{"formula": "Al₃PAs₂", "sg": "Imm2, orthorhombic", "xc": "DFT (PBEsol)", "calculated band gap [eV]": 1.31}
{"formula": "HgTeSe₂", "sg": "C2/m, monoclinic", "case": "freestanding sheet, 2-layer", "xc": "HSE06+D3", "calculated band gap [eV]": 1.37}
{"formula": "BaB₆ (311)", "sg": "Pm3̄m, cubic", "case": "thickness t = 6.4 Å", "xc": "TASK", "calculated band gap [eV]": 0.00}
{"formula": "YCu₃Ga₂", "sg": "P6₃/mmc, hexagonal", "xc": "HISS", "calculated band gap [eV]": 0.00}
{"formula": "Si₄CSnGe₂", "sg": "Cm, monoclinic", "xc": "hybrid DFT (HSE06)", "calculated band gap [eV]": 0.00}
{"formula": "Fr₂ScInCl₆ (110)", "sg": "Fm3̄m, cubic", "case": "thickness t = 11.6 Å", "xc": "hybrid DFT (HSE06)", "calculated band gap [eV]": 3.49}
{"formula": "PdFe₂CoNi", "sg": "P4mm, tetragonal", "xc": "DFT (PBEsol)", "calculated band gap [eV]": 0.00}
{"formula": "BaIrAlO₆ (112̄0)", "sg": "P312, trigonal", "case": "thickness t = 7.6 Å", "xc": "HSEsol", "calculated band gap [eV]": 1.03}
{"formula": "Sc₂BiSbO₈ (010)", "sg": "Cmmm, orthorhombic", "case": "thickness t = 3.5 Å", "xc": "hybrid DFT (HSE06)", "calculated band gap [eV]": 2.52}
{"formula": "Hf₂Ni₂Ga", "case": "thin (101)-oriented layer, ≈12-Å-thick layer with the outermost Ni substituted by Fe, indices in the ordered crystal's lattice basis", "xc": "hybrid DFT (HSE06)", "calculated band gap [eV]": 0.00}
{"formula": "ZrTiAg", "sg": "I4mm, tetragonal", "xc": "hybrid DFT (HSE06)", "calculated band gap [eV]": 0.00}
{"formula": "Cu3Au-type MnPt₃", "xc": "DFT (r2SCAN)", "calculated band gap [eV]": 0.00}
{"formula": "CoNbGe₂ (100)", "sg": "P4/nmm, tetragonal", "case": "thickness t = 3.7 Å", "xc": "hybrid DFT (HSE06)", "calculated band gap [eV]": 0.00}
{"formula": "NaCdSbS₃ (110)", "sg": "C2/c, monoclinic", "case": "thickness t = 8.5 Å", "xc": "HISS", "calculated band gap [eV]": 1.39}
{"formula": "Hf₃Cu₄Ge₂", "sg": "P6̄2m, hexagonal", "xc": "hybrid DFT (HSE06)", "calculated band gap [eV]": 0.00}
{"formula": "NbMo₂ (110)", "sg": "I4/mmm, tetragonal", "case": "thickness t = 11.2 Å", "xc": "hybrid DFT (HSE06)", "calculated band gap [eV]": 0.00}